Computed values

We ran DFT (r2SCAN) on Zn4BiTeSBr in I-4m2 and found that its D_calc is 6.319 g/cm3, its average distance from each atom to its closest neighbor is 2.621 Å, its a-axis lattice constant is 5.284 Å, its c is 13.37 Å and its average nearest-neighbor distance at the 6-coordinate Zn site is 2.809 Å. We ran DFT (r2SCAN) on Ga2Ni4HfY in P-6m2, No. 187 and found that its D_calc is 8.800 g/cm3, its average distance from each atom to its closest neighbor is 2.505 Å, its a-axis lattice constant is 4.074 Å, its c is 8.423 Å and its average nearest-neighbor distance at the 14-coordinate Hf site is 2.850 Å. We ran DFT (r2SCAN) on Mg2LaYSc2Pt4 in C222 and found that its D_calc is 8.924 g/cm3, its average distance from each atom to its closest neighbor is 2.801 Å, its a-axis lattice constant is 5.898 Å, its lattice parameter b is 12.26 Å, its c is 5.903 Å and its average distance d_avg from La to the 8 nearest atoms is 3.246 Å. We ran DFT (r2SCAN) on L12 Cu3Ag in Pm-3m and found that its D_calc is 9.575 g/cm3, its average distance from each atom to its closest neighbor is 2.635 Å, its a-axis lattice constant is 3.727 Å and its average nearest-neighbor distance at the 12-coordinate Ag site is 2.635 Å.